Crystal & Symmetry & System & Theory & Remark & Result \\
\hline
β-silicon nitride & - & N-on-Si antisite (N$_\text{Si}$), defect charge -2, C1 point symmetry & PBEsol at r²SCAN's lattice & the defect has a further local mode, which wasn't calculated & average N–N bond length over 2 bonds to the defect N 1.427 Å \\
amorphous InGaZnO4 & - & O atom (bonded to 1 In and 2 Ga; 2.68 Å from the defect) at an O vacancy (charge +2; the missing O was bonded to 1 In, 1 Ga and 1 Zn; nearest metals Ga at 2.3 Å, In at 2.5 Å, Zn at 2.7 Å, Ga at 2.7 Å and Ga at 3.2 Å) & r2SCAN & not checked against measurements; a learned potential made the glass; without the cell's charged background, about 0.2 eV higher per unit of positive charge; with the core hole its sign may differ & O 1s BE shift (initial state only) vs. mean O BE of the defect-free film 0.34 eV; initial-state O 1s core-level shift (CLS) from the same atom's binding energy in the pristine structure 0.48 eV \\
OH-terminated amorphous HfO$_{2}$ (6.7 OH nm⁻²) & - & H2O adsorbed on a full inhibitor layer of (dimethylamino)trimethylsilane (bound by SiMe3(NMe2) + H* → SiC3H9* + C2H7N; 2.5 per nm²), in-plane cell area 1.19 nm² & rev-vdW-DF2//r²SCAN+rVV10 & r2SCAN+rVV10 missed its lab check on layers' densities and losses; one patch of a glass that a learned potential made & molecular ΔE$_{ads}$ (negative for binding) -0.85 eV \\
gas-phase reaction [Pb(OH)2]2 → 2 Pb(OH)2 & - & - & ωB97M(2)//PBE0-D3(BJ) & not checked against measurements & dissociation enthalpy ΔH at 298 K 166.3 kJ/mol \\
gas-phase dissociation ScCl3(SMe2)⁺ → ScCl2(SMe2) + Cl⁺ & - & - & ωB97M-V//ωB97X-D3(BJ) & not checked against measurements & 0 K dissociation energy 8.70 eV \\
amorphous In-Ga-Zn oxide (In:Ga:Zn = 1:1:2) & - & O atom (bonded to 1 In and 2 Zn; 3.68 Å from the defect) at an O vacancy (charge +2; the missing O was bonded to 1 Ga and 2 Zn; nearest metals Zn at 2.4 Å, Zn at 2.5 Å, Ga at 3.0 Å, Zn at 3.6 Å and Zn at 3.6 Å) & r2SCAN & such values missed their lab check; a learned potential made the glass & nuclear quadrupole coupling constant C_Q of ¹⁷O 2.71 MHz; asymmetry parameter of the nuclear quadrupole interaction 0.61 \\
magnesium aluminate spinel & Fd-3m, No. 227 & In incorporated on the Mg sublattice (In$_\text{Mg}$) & HSE06 & the host's gap may be too narrow; this method missed its lab check & (1+/0) level relative to the valence band maximum 5.86 eV; (1+/0) level's depth below the conduction band minimum 1.32 eV; (0/1-) level relative to the valence band maximum 6.45 eV; (0/1-) level's depth below the conduction band minimum 0.74 eV \\
bare (100) face of TiN & - & reaction MoCl5 → MoCl4* + Cl* at a full inhibitor layer of thiophene (bound by thiophene → C4H3S* + ½ H2; 3.9 per nm²), less one molecule per cell,, 1.78 nm² surface unit cell, gas-phase pressure of 10 Pa & transition-state theory on rev-vdW-DF2//r²SCAN+rVV10 & not checked against measurements; its electronic state is in doubt; the product can fall back, so it assumes a further step that takes 1 s; with estimated vibrations & log10(r$_{net}$ / s⁻¹) per site at 250 °C, competing reactions neglected 1.9; log10(r$_{net}$ / s⁻¹) per site at 400 °C, competing reactions neglected 1.6; log10(r$_{net}$ / s⁻¹) per site at 550 °C, competing reactions neglected 1.4 \\
pristine Mo(110) & - & ordered monolayer of the alkyne C14H26 (R-C≡CH → RCC* + ½ H2, R = dodecyl), grafting density 4.77 molecules/nm², 1 per simulation cell & BEEF-vdW on rev-vdW-DF2 geometries & this kind of calculation missed its lab check; such changes were mostly too negative & coating-induced work function change -0.70 eV \\
(101)-oriented alpha-cristobalite SiO$_{2}$ with 4.9 Q3 Si-OH surface sites per nm² & - & band of the Si-C stretch of CH3 bonded to Si (mixed with the skeletal bend at Si bonded to C, two N and O; one mode per cell) at the reacting site after the step O-H* + SiMe2(NMe2)2 → O-SiMe(NMe2)2* + CH4, 1.6 nm² per periodic cell & r²SCAN+rVV10 & the product may have lower forms & average bond length for the stretching mode 1.854 Å; interatomic force constant along the bond axis, from the Cartesian Hessian 15.5 eV/Å²; relative weight of the specified vibration in the band 43 % \\
adlayer of chd on Rh(211) & - & 1.07 nm² cell, chd: 1,3-cyclohexadiene & rev-vdW-DF2 & - & work function Φ at 3.7 nm⁻² 3.56 eV; mean Bader partial charge summed over each adsorbate, at 3.7 adsorbates per square nanometer -0.26 e \\
PdBaSb$_{2}$ & Cmcm, No. 63 & r2SCAN-relaxed structure, a < c < b & r²SCAN + SOC & without dispersion, so weakly bound layers or chains may lie too far apart & Fermi velocity averaged over the Fermi surface 6.62 ×10⁵ m/s \\
missing O atom near the interface of amorphous Al$_{2}$O$_{3}$ with amorphous InGa$_{3}$Zn$_{2}$O$_{8}$ & - & 5.2 Å into the amorphous Al2O3 from interface 1, total charge +2, reaction: H in the O vacancy + H on a nearby anion → the vacancy + H2 & HSE06 & one path at one site in one model; the H2 is bound to the site; the reactants have a lower arrangement; not checked against measurements & forward barrier height 1.14 eV \\
gas-phase dissociative ionization e⁻ + Hf(MeCp)2Me → Hf(MeCp)Me + MeCp⁺ + 2 e⁻ & - & - & PBE0-D3(BJ)//ωB97X-D3(BJ) & not checked against measurements; a ground state's spin is unsure & thermodynamic energy threshold E$_{thr}$ at 0 K 12.57 eV \\
stepped Si(001)-(2×1) (rebonded SB steps, otherwise clean) & - & reaction Cl* + H* → HCl(g) (recombinative desorption) at two neighbouring rebonded atoms at a step's foot (Si-Cl and Ge-H), in-plane supercell area 4.73 nm² & HSE06-D3(BJ)//r²SCAN+rVV10 & r2SCAN+rVV10 missed its lab check on barriers; a structure isn't fully relaxed; no saddle was found; the steps were kept buckled, though a level form with spins is lower in some methods & barrier height 2.57 eV \\
shorted LaNiO$_{3}$(001)/KNbO$_{3}$(001)/LaNiO$_{3}$(001) MFM stack (tetragonal P4mm ferroelectric, LaO electrode termination) & - & thickness 17 cation planes, terminated by NbO$_{2}$, LaNiO$_{3}$ in the cubic perovskite structure strained to match the ferroelectric, abrupt junctions, single-domain state & HSE06 band edges on the r²SCAN+rVV10 line-up & this method missed its lab check; sensitive to the k-mesh; carriers spilled into the film in r2SCAN+rVV10, so barriers and fields reflect a pinned band edge, not the interface; rough, as the potential in the film isn't linear & electron SBH at the interface on the tail side of the polarization vector -0.12 eV; electron barrier Φ$_{e}$ at the interface with positive bound polarization charge -0.14 eV; p-type Schottky barrier with polarisation pointing away from the interface 3.01 eV; p-type Schottky barrier with polarisation pointing towards the interface 3.03 eV \\
dissociation NiCl* → Ni* + Cl* on Ni/Si-terminated NiSi(111) & - & - & RPBE//rev-vdW-DF2 & the saddle has no imaginary mode on a rigid slab; the surface itself rearranges; the barrier may be too low, as DFT didn't follow the whole path & activation energy from the adsorbed reactant 0.57 eV \\
amorphous In-Ga-Zn-O (In:Ga:Zn = 3:1:1) & - & O atom (bonded to 4 In at 2.18 to 2.29 Å), pristine structure from quench run 1 & r²SCAN with semicore states & such values missed their lab check; a learned potential made the glass; the sign means little, as η is near 1 & nuclear quadrupole coupling constant C_Q of ¹⁷O -2.40 MHz \\
surface reaction CHCC_ads → CH_ads + C2_ads over Cu(111) & - & - & harmonic transition-state theory on rev-vdW-DF2 & this method missed its lab check on barriers & log10 of the rate constant of the forward reaction in s⁻¹ at 200 °C -5.6; log10 of the rate constant of the forward reaction in s⁻¹ at 300 °C -2.4; log10 of the rate constant of the forward reaction in s⁻¹ at 400 °C -0.1; lg(k$_{rev}$/s⁻¹) at 300 °C, site-normalised, unit coverages 6.9 \\
amorphous TiO2 with 4.1 OH per nm² & - & reaction BuPO3H2 → O2P(OH)Bu* + H* (by O-H scission; BuPO3H2 = butylphosphonic acid), 1.46 nm² cell & HSE06-D3(BJ)//r²SCAN+rVV10 & not checked against measurements; one patch of a glass that a learned potential made & adsorbed-product state energy with respect to the isolated reactants -2.43 eV \\
amorphous In-Ga-Zn-O (In:Ga:Zn = 1:3:6) & - & O atom (neighbours Ga at 1.85 Å (which has 4 O), Zn at 1.93 Å (4 O), Zn at 1.98 Å (4 O); H at 2.18 Å; 2.18 Å from the defect) at interstitial H (charge 0; as H on metal; nearest metals Zn at 1.8 Å, Zn at 1.8 Å, Ga at 2.9 Å, Ga at 2.9 Å and Zn at 3.2 Å) & r2SCAN & a learned potential made the glass; the structure isn't a minimum in HSE06; this form is never the stable one in HSE06 & local s spin magnetization inside the PAW sphere 0.007 electrons; α minus β p-electron population in the atom's PAW sphere 0.180 electrons \\
gaseous Mo(CO)⁻ & - & quartet, anion of: carbonylmolybdenum & B2GP-PLYP-D3(BJ)//ωB97X-D3(BJ) & a ground state's spin is unsure & sextet–quartet electronic energy gap, E(sextet) − E(quartet) 0.26 eV; electronic energy difference E(doublet) − E(quartet) -0.11 eV \\
Si DB backed by three Si atoms near the Si(001)/Al$_{2}$O$_{3}$ interface & - & 0.9 Å into the Si from interface 1, the upper (001) face of Si against Al2O3, total charge 0, reaction: Si• + NH3 → Si-NH2 + H & r²SCAN+rVV10 & one path at one site in one model; the bonds that change differ from those named; the released atom ends up bonded, not free; not checked against measurements & forward barrier height 1.72 eV \\
amorphous indium-gallium oxide (1:1 In:Ga) & - & O atom (bonded to 3 Ga; 3.89 Å from the defect) at an O vacancy holding two H (charge +2; as one H on metal and a hydroxyl; the missing O was bonded to 1 In and 2 Ga; nearest metals In at 2.0 Å, Ga at 2.2 Å, Ga at 2.2 Å, Ga at 3.2 Å and In at 3.3 Å) & HSE06 on r²SCAN geometries & such values missed their lab check; a learned potential made the glass; the structure isn't a minimum in HSE06 & nuclear quadrupole coupling constant C_Q of ¹⁷O 6.81 MHz \\
missing O atom near the interface of amorphous HfO$_{2}$ with amorphous In$_{2}$O$_{3}$ & - & a-In$_{2}$O$_{3}$ side, 6.5 Å from interface 1, site with 4 In nearest neighbors & HSE06 & one site in one model; one charge is only metastable; the glass itself may hold the carrier; a charge may be bound only by the small cell; this method missed its lab check & thermodynamic charge-state transition energy (+1/0) measured from the valence band top of amorphous In$_{2}$O$_{3}$ 2.47 eV; conduction band minimum of amorphous In$_{2}$O$_{3}$ minus the (+1/0) charge transition level -0.43 eV; thermodynamic charge-state transition energy (+1/0) measured from the valence band top of amorphous HfO$_{2}$ 2.66 eV; conduction band minimum of amorphous HfO$_{2}$ minus the (+1/0) charge transition level 2.89 eV \\
elementary step CHOH* → HCO* + H* on the Al-terminated (110) surface of γ-TiAl & - & - & r²SCAN+rVV10//rev-vdW-DF2 & the same calculation in rev-vdW-DF2 missed its lab check; the slab's lower magnetic state isn't used & activation energy from the adsorbed reactant 0.46 eV \\
amorphous In-Ga-Zn-O (In:Ga:Zn = 1:3:2) & - & Ga atom (bonded to 4 O; 3.50 Å from the defect) at interstitial H (charge -1; as H on metal; nearest metals Zn at 1.6 Å, Ga at 1.8 Å, Zn at 2.8 Å, Zn at 2.9 Å and Ga at 2.9 Å) & HSE06 on r²SCAN geometries & such values missed their lab check; a learned potential made the glass; usually not the lowest form at this charge & ⁷¹Ga quadrupolar coupling constant C_Q -10.1 MHz \\
porous OSG (SiCOH) with CH3/Si = 2/3 (Si$_{27}$C$_{18}$O$_{45}$H$_{54}$ cell) & - & one Xe atom & r²SCAN+rVV10 & not checked against measurements; the glass is a bond-switching model & energy of solution at the energetically preferred site (w.r.t. the free gas, negative means bound, median of 5 model cells) -0.26 eV; dissolution energy at the most favorable site including zero-point energy (referenced to the free gas, negative for binding, median across 5 cells) -0.26 eV \\
aqueous [In(C2H3O2)(OH)(H2O)4]⁺ & - & octahedral, singlet, ligand bound by 1 carboxyl O; ligand, in any protonation state: acetate & B3LYP-D4/C-PCM with no outer waters & - & O-H bond distance (most positive H) 0.973 Å; zero point energy E$_{ZP}$ 423.1 kJ/mol; coordination number of the In center 6 \\
gaseous AlH2(CF3) & - & name: dihydrido(trifluoromethyl)aluminium & r²SCAN-D4//ωB97X-D3(BJ) & this method's mean absolute error is over its lab check's limit & IP_vert 10.89 eV \\
amorphous MoO$_{3}$ slab with a surface OH density of 4.1 per nm², modeling the native oxide on molybdenum & - & reaction C3H9OSi* + H* → C3H10OSi at a full inhibitor layer of (dimethylamino)trimethylsilane (bound by SiMe3(NMe2) + H* → SiC3H9* + C2H7N; 2.7 per nm²), in-plane cell area 1.46 nm² & transition-state theory on rev-vdW-DF2//r²SCAN+rVV10 & r2SCAN+rVV10 missed its lab check on layers' densities and losses; an approximate top, which may be no true saddle; one patch of a glass that a learned potential made; with estimated vibrations & Arrhenius parameter E$_{a}$ for the forward rate constant at 250 °C 1.04 eV; log10 of the forward rate constant in s⁻¹ at 250 °C 3.5; log10 of the rate constant of the reverse reaction in s⁻¹ at 250 °C 7.4 \\
SiHF$_{3}$ on Si-terminated h-MoSi$_{2}$(10-11) & - & - & rev-vdW-DF2 & - & ZPE change on adsorption 0.02 eV; adsorbate net charge from Bader charge analysis -0.04 e; ΔΦ$_{ads}$ at an area of 1.07 nm² per adsorbate 0.06 eV; highest unscaled harmonic adsorbate frequency ω$_{max}$ 2295 cm-1 \\